DFT results

Formula & Symmetry & System & Functional & Remark & Interaction energy of the pair (negative for attraction) [eV] \\
\hline
ordered In$_{0.125}$Ga$_{0.875}$Sb & Cm, no. 8 & short dopant–dopant distance & GGA-PBE & - & -0.023 \\
Ga$_7$Al$_7$Sb$_2$As$_{12}$ & P1, no. 1 & short dopant–dopant distance & GFN1-xTB (tight binding) & - & -0.051 \\
CoRu$_7$Ge$_4$Si$_4$ & P1, no. 1 & distant dopant pair & PET-OMat-S+D3(BJ) (machine-learned potential) & - & -0.030 \\
Ga7FeSe8 & Cm & middle pair & GGA-PBEsol & doubtful: it includes the strain energy of another functional's geometry & 0.020 \\